DFT results

Compound, Symmetry, Method, Conduction-band effective mass [m₀]
LuScTl2Se4, P2/m, DFT (r2SCAN), 1.07